Calculated properties

Er-doped wurtzite GaN with Er on 4.17% of cation sites, fully relaxed Ga46Er2N48 supercell, one special quasi-random structure | r2SCAN+rVV10 (remark: not checked against measurements) | squared thickness-mode coupling factor k_t²: 2.2 %